Simulation summary

| crystal | symmetry | system | theory | remark | result | experimental value |
|---|---|---|---|---|---|---|
| LaPt | - | slab cut parallel to the (110) plane, approx. thickness 13 Å, Sc instead of the outermost La | PBEsol+U | - | work function 4.06 eV | - |
| Y2HfN3 | P-3m1, no. 164 | (10-10) face, 8.6 Å thick film | DFT (r2SCAN) | - | work function 3.37 eV | - |
| cobalt distannide (CoSn2) | I4/mcm, no. 140 | Zr-on-Co substitution (Zr_Co), 1 out of 8 | MACE-MPA-0 (machine-learned potential) | - | substitution energy -0.14 eV | - |
| zircon-type yttrium vanadate | - | Na-on-Y substitution (Na_Y), 1 out of 6 | hybrid DFT (HSE06) | doubtful: it includes the strain energy of another functional's geometry | substitution energy 11.75 eV | - |
| antimony tritelluride (Sb2Te3) | Fdd2, no. 43 | (100) face, 9.9 Å thick film | DFT-LDA | - | surface energy 0.45 J/m2 | - |
| Ge2SbTe4 | C2/m | (110) surface, 11.6 Å film | DFT (r2SCAN) | - | work function 4.62 eV | - |
| strontium trisulfide (SrS3) | Aea2, no. 41 | - | hybrid DFT (HSE06) | - | lattice constant a 6.989 Å; lattice constant b 8.074 Å; lattice constant c 7.213 Å; density 2.999 g/cm³; mean distance to the nearest neighbour 2.303 Å; shortest distance between two atoms 2.068 Å | - |
| chalcopyrite ZnGeAs2 | I-42d | Ta substituting for Zn, 1 in 8 | hybrid DFT (HSE06) | doubtful: it includes the strain energy of another functional's geometry | substitution energy 2.65 eV | - |
| Be3Zn3SiGe5As12 | C2, no. 5 | - | PET-MAD-S 1.6 (machine-learned potential) | - | transverse speed of sound in a polycrystal 3.034 km/s; elastic Debye temperature 362.0 K | - |
| Nb3Ru4Ga | R-3m, no. 166 | - | DFT (r2SCAN) | - | lattice constant a 4.385 Å; lattice constant c 21.84 Å | - |
| chalcopyrite CuGaSe2 | I-42d | Nb substituting for Ga, 1 in 10 | CAM-B3LYP | - | computed widest gap near the Fermi level 3.788 eV; computed gap between filled and empty levels 3.788 eV; net spin moment of the cell 2 μB; largest spin moment on one atom 1.456 μB | undoped CuGaSe2 (chalcopyrite, I-42d): band gap = 1.7 eV |
| EuHg3 | P63/mmc | (0001) surface, 10.1 Å film | DFT (PBEsol) | not the ground state | mean distance to the nearest neighbour 3.132 Å; distance between the film's outermost nuclei 7.840 Å; shortest distance between two atoms 3.081 Å | - |
| NbAu2 | P6/mmm, no. 191 | (10-10) face, 16.0 Å thick film | DFT (PBEsol) | - | work function 5.38 eV | - |
| WPt2Ni | - | (100) film, about 10 Å thick ({110} on the underlying tetragonal axes) | DFT (r2SCAN) | - | density of states within about 0.2 eV of the Fermi level 0.671 states/eV per atom | - |
| Zr4WZn3 | P4/mmm, no. 123 | (110) face, 9.5 Å thick film | DFT (r2SCAN) | - | density of states within about 0.2 eV of the Fermi level 0.851 states/eV per atom | - |
| SnGeSeTe | R3m | (010) surface, 6.3 Å film | AM05 | - | ionization energy 4.44 eV | - |